Simulation summary

r²SCAN-L predicts that the neutral palladium vacancy in tetragonal MgPd$_2$Zr (P4/mmm, #123) (supercell of 32 atoms) has a density of states within about 0.4 eV of the Fermi level of 0.762 states/eV per atom.
DFT-r2SCAN gives a neutral Te vacancy (site 3 of 6) in HfZrPtTe6 (P3m1) (36-atom cell) (remark: doubtful: the average over energy may be far from the value at the Fermi level itself, and can even change the other way) a density of states within about 0.4 eV of the Fermi level of 0.320 states/eV per atom.